Simulation summary

Task: estimate the SCAN+rVV10 result for Zn2HgMgTe4 (#156).
Answer: effective mass of electrons 0.07 m0

Q: What does HSE03 give for the (110) surface of Fe5Pt4Pd (P4/mmm) (7.6 Å film) (remark: doubtful: it includes the strain energy of another functional's geometry)?
A: The surface energy is 1.93 J m-2.